Within LDA, Zr4AgSnC2 (P-6m2) is found to have a density of states N(E) averaged over approximately EF ± 0.2 eV of 0.607 states/eV per atom. Within HSE, Au₂Zn₄GeSi (P6̄m2) (remark: doubtful) is found to have a density of states N(E) averaged over approximately EF ± 0.2 eV of 0.405 states/eV per atom. Within LDA, PdCu₆Ge (P6̄m2) is found to have a density of states N(E) averaged over approximately EF ± 0.2 eV of 0.269 states/eV per atom. Within HSE12s, BaAu2AlGe (F222) is found to have a cell volume per atom of 23 Å³/atom. Within PET-MAD-S 1.6 (machine-learned potential), Hg4S3Se (I4/mmm) (remark: without LO-TO splitting) is found to have a highest optical phonon frequency at Γ of 244 cm-1. KLiF₂ (C2/m) was studied in PET-MAD-S 1.6 (machine-learned potential), where its cell volume per atom equals 14 Å³/atom. Within HSE06+D3, gamma-H₄NI is found to have a calculated direct gap Eg,dir of 4.798 eV. Within HSE06+D3(BJ), IrSnSe4 (P-1) is found to have a cell volume per atom of 22 Å³/atom. HfNi₆Al (P4/mmm) was studied in r²SCAN, where its resistivity ρ at 300 K equals 18 μΩ-cm. ZnSiBi₂ (I4̄2d) was studied in r²SCAN, where its mass per unit volume equals 6.941 g/cc, its average nearest-neighbor distance equals 2.706 angstrom, its unit cell dimension a equals 6.282 angstrom, its c lattice constant equals 12.40 angstrom and its mean distance d_avg of the 4 nearest atoms from the Bi site equals 2.708 angstrom. Ga₂AlNP₂ (Imm2) (at p = 2 GPa) was studied in rSCAN, where its calculated band gap equals 0.8 eV. La₂Ag₂Al (Immm) (keeping the Ca₂Ag₂Al lattice) was studied in PBEsol+U, where its density of states N(E) averaged over approximately EF ± 0.2 eV equals 1.015 states/eV per atom. Ti₂Se (P6₃/mmc) (keeping the Hf₂Se lattice) was studied in r²SCAN, where its density of states N(E) averaged over approximately EF ± 0.2 eV equals 0.887 states/eV per atom. Within HSE, ZnSiSb2 (I-42d) (+1% biaxial strain in the (100) plane, other dimensions held) is found to have a lowest zone-center optical phonon frequency (negative if imaginary) of 61.08 cm-1. Within r²SCAN, LaCuGa₂Al₄ (P4/mmm) is found to have a cell volume per atom of 18 Å³/atom. Within TM, La₂ScIn₃Te₆ (Cm) is found to have a calculated band gap of 0.3 eV.